We ran RPBE//rev-vdW-DF2 on the elementary step Al(CH3)2Br* → Al(CH3)2* + Br* on the Al-terminated (110) surface of γ-TiAl (remark: this method puts whole depositions too far uphill) and found that its ΔE_rxn (species adsorbed separately) is 0.25 eV. We ran r2SCAN+rVV10//rev-vdW-DF2 on the SiHI3(a) → SiI3(a) + H(a) step on the C49-TiSi2(021) slab terminated by Si (bulk cell with a < c < b) (remark: not checked against measurements; the surface itself rearranges; an adsorbate has partly split) and found that its ΔE_rxn (species adsorbed separately) is -1.15 eV. When the reaction Si-OH + HCl → Si-Cl + H2O of one molecule with one Si-OH bond in Si36O75H6 model of amorphous SiO2 with a 1:6 OH-to-Si ratio (local geometry of one site picked for a low-energy final state: 1.62 Å bond from the attacked Si (4 O ligands) to the leaving O (bound to 1 H and 1 Si, 124° apart)) is calculated with PBE0-D3(BJ) on r2SCAN+rVV10 geometries (remark: the same calculation in r2SCAN+rVV10 missed its lab check on reaction energies; the glass is a bond-switching model), the reaction energy (relative to the gas-phase molecule and pristine glass, by-product in the gas phase, negative if exothermic) is 0.06 eV. When the etch step *CuF + *F → CuF2(g) (the Cu is an adatom, and takes F from the terrace) on Cu(100) with 8.9×10¹⁴ F/cm² on its terrace (surface unit cell of 1.01 nm²) is calculated with rev-vdW-DF2//r2SCAN+rVV10 (remark: not checked against measurements; the open-shell product is less sure), the reaction energy to the separated products is 1.90 eV and the desorption energy of the gaseous reaction product is 2.56 eV. We ran rev-vdW-DF2//r2SCAN+rVV10 on the reaction MoO2Cl2 → MoO2Cl* + Cl* on bare (110) face of NiAl (0.92 nm² surface unit cell) (remark: not checked against measurements) and found that its reaction energy from the separated reactants to the adsorbed products is -2.32 eV. When the etch step (*Si)SiCl3 → *SiCl + SiCl2(g) (SiCl2 leaving; once the site has reacted with 2 HCl) on Si(100)-(2×1), with one Cl on each dimer atom (1.18 nm² cell) is calculated with ωB97M-V//r2SCAN+rVV10 (remark: not checked against measurements; includes the strain of a crowded layer), the E_rxn to the adsorbed product state is 0.84 eV. When the reaction N-H* + HfCp2Cl2 → N-Hf(C5H5)2Cl* + HCl (HfCp2Cl2 = dichlorobis(cyclopentadienyl)hafnium) at a full inhibitor layer of acetic acid (bound by AcOH + NH2* → C2H3O2* + NH3; 4.3 per nm²), less one molecule per cell, on amorphous Si3N4 surface with 4.3 NH2 nm⁻² and 4.3 NH nm⁻² (1.16 nm² surface unit cell) is calculated with optB88-vdW//r2SCAN+rVV10 (remark: not checked against measurements; a spectator ligand has slipped on or left its metal; its edge-sharing tetrahedra may be unusually reactive; one patch of a glass that a learned potential made; the slab has a lower form), the reaction energy from the separated reactants to the adsorbed products is 1.47 eV. When the reaction H* + H* → H2(g) (recombinative desorption) at two bonded surface atoms (Ge-H and Sn-H) on Ge(110):H (surface cell area 1.36 nm²) is calculated with HSE06-D3(BJ)//r2SCAN+rVV10 with a CCSD(T) cluster correction (remark: not checked against measurements; the surface rearranged as it relaxed), the reaction energy to the separated products is 1.02 eV, the reaction energy ΔE before by-product desorption, products adsorbed is 0.95 eV and the energy cost of desorbing the gaseous product from the surface is 0.06 eV. When the reaction HexSH → C6H13S* + H* (by C-H scission; HexSH = hexanethiol) on clean tungsten (110) surface (1.13 nm² surface unit cell) is calculated with optB88-vdW//r2SCAN+rVV10 (remark: not checked against measurements), the annealed-surface reaction energy, separated reactants to adsorbed products is -2.31 eV. When the reaction PH2* → PH* + H* (decomposition of an adsorbed fragment; the group's H moves to a surface Si atom that is two bonds from its site, and its P atom bonds to a surface Si atom that is two bonds from its site) at the two atoms of one dimer (Si-PH2 and Si-H) on otherwise pristine Si(001)-2×1 surface except for one P atom located just underneath the site (surface cell area 2.36 nm²) is calculated with r2SCAN+rVV10 (remark: not checked against measurements; a bare dimer is flat rather than buckled in some state), the reaction energy is -0.18 eV and the E_rxn to the product, at the best site located is -0.90 eV. We ran RPBE//rev-vdW-DF2 on the surface reaction CH3OH_ads → CH3_ads + OH_ads at the N/Ti-terminated (100) surface of TiN (remark: not checked against measurements) and found that its ΔE_rxn (species adsorbed separately) is -0.90 eV. When the reaction Si-O + H2O → Si-OH + H-O of one molecule with one Si-O bond in amorphous-phase ZrSiO4 (one representative site: d(Si–O) = 1.67 Å, attacked Si neighbors 4 O, leaving O neighbors 1 Si + 2 Zr, ∠Si–O–X = 126°, 129° from this bond) is calculated with PBE0-D3(BJ) on r2SCAN+rVV10 geometries (remark: the same calculation in r2SCAN+rVV10 missed its lab check on reaction energies; a learned potential made the glass; other bonds change too; the search is unsure in glasses with a metal; the attacked bond doesn't fully break), the ΔE_rxn (vs. free molecule + empty glass, negative = favourable) is 0.22 eV. When the surface reaction CNH(a) → NH(a) + C(a) over Al-terminated CuAl2(001) (θ phase) is calculated with r2SCAN+rVV10//rev-vdW-DF2 (remark: not checked against measurements), the ΔE_rxn (species adsorbed separately) is -1.44 eV. When CHCHCHCH* dissociation to CHCHCCH* + H* over the hexagonal MoSi2(10-11) surface with Si termination is calculated with optB88-vdW//rev-vdW-DF2 (remark: not checked against measurements), the ΔE_rxn (species adsorbed separately) is -0.34 eV. We ran rev-vdW-DF2//r2SCAN+rVV10 on the reaction Mo(C6H6)2 → Mo(C6H6)* + C6H6 on hydroxylated monoclinic ZrO2(-111), with 4.5 bridging OH per nm² (1.33 nm² cell) (remark: not checked against measurements; a structure isn't fully relaxed) and found that its reaction energy including product desorption, relative to the separated reactants is 0.03 eV. We ran rev-vdW-DF2 on BF2(ads) → BF(ads) + F(ads) on the Ir(211) surface (remark: not checked against measurements) and found that its ΔE_rxn (species adsorbed separately) is 0.06 eV. When surface decomposition of AlBr2* to AlBr* + Br* on the Al termination of Al3Ta(110) is calculated with rev-vdW-DF2 (remark: this method puts whole depositions too far uphill; the surface itself rearranges), the ΔE_rxn (species adsorbed separately) is 0.45 eV. We ran RPBE//rev-vdW-DF2 on SiIN(C(CH3)(NCH3))(CH3)* → SiN(C(CH3)(NCH3))(CH3)* + I* on the Si-terminated NiSi2(111) surface (remark: not checked against measurements) and found that its ΔE_rxn (species adsorbed separately) is -0.32 eV. We ran rev-vdW-DF2 on RuO3(OH)(ads) → RuO4(ads) + H(ads) on the Ru(0001) surface (remark: this method puts whole depositions too far uphill) and found that its ΔE_rxn (species adsorbed separately) is 0.10 eV. When the reaction H* + H* → H2(g) (recombinative desorption) at two bonded surface atoms (Ga-H and P-H) on otherwise uncovered (110) surface of In0.5Ga0.5P (surface cell area 1.36 nm²) is calculated with ωB97M-V//r2SCAN+rVV10 (remark: not checked against measurements; one random arrangement of the alloy), the reaction energy to the separated products is 0.43 eV, the reaction energy ΔE before by-product desorption, products adsorbed is 0.32 eV and the energy cost of desorbing the gaseous product from the surface is 0.11 eV. When the reaction O-H* + MoO2Cl2 → O-MoO2Cl* + HCl at a full inhibitor layer of pivalic acid (bound by tBuCOOH + OH* → C5H9O2* + H2O; 3.6 per nm²), less one molecule per cell, on amorphous Al2O3 with 7.2 OH per nm² (1.11 nm² cell) is calculated with rev-vdW-DF2//r2SCAN+rVV10 (remark: not checked against measurements; one patch of a glass that a learned potential made; the slab has a lower form), the reaction energy including product desorption, relative to the separated reactants is -0.05 eV. When SiHF3(ads) → SiHF2(ads) + F(ads) on the Mo(111) surface is calculated with RPBE//rev-vdW-DF2 (remark: not checked against measurements), the ΔE_rxn (species adsorbed separately) is -1.59 eV. We ran rev-vdW-DF2 on r2SCAN+rVV10 geometries on the reaction Ti-O + HF → Ti-F + H-O of one molecule with one Ti-O bond in amorphous-phase TiO2 (bond selected as typical, Ti–O distance 1.95 Å, first shell of 6 O for the attacked Ti and 3 Ti for the leaving O, Ti–O–Ti angles involving the bond 107°, 135°) (remark: the same calculation in r2SCAN+rVV10 missed its lab check on reaction energies; a learned potential made the glass; other bonds change too; the search is unsure in glasses with a metal; the molecule splits at another bond first; the attacked bond doesn't fully break) and found that its ΔE_rxn (vs. free molecule + empty glass, negative = favourable) is 0.28 eV. When the reaction O-H* + Ta(NtBu)(NMe2)3 → O-Ta(NtBu)(NMe2)2* + HNMe2 (Ta(NtBu)(NMe2)3 = (tert-butylimido)tris(dimethylamido)tantalum) on methyl-functionalized amorphous SiO2 (model of SiOCH) with 2.8 Si-CH3/nm² and 1.4 OH/nm² (1.45 nm² surface unit cell) is calculated with ωB97M-V//r2SCAN+rVV10 (remark: not checked against measurements; one patch of a glass that a learned potential made; the slab may have a lower form), the reaction energy from the separated reactants to the adsorbed products is -2.25 eV, the reaction energy including product desorption, relative to the separated reactants is -1.55 eV and the reaction energy for desorption of the gaseous product is 0.70 eV.